[r²SCAN] monoclinic HfO2 in P21/c, Ca on Hf's site next to S on O's site, charge 0, on the O site with 3 Hf at 2.04 to 2.14 Å: Bader charge on a single Hf atom at 4.7 Å from the defect centre = 2.64 e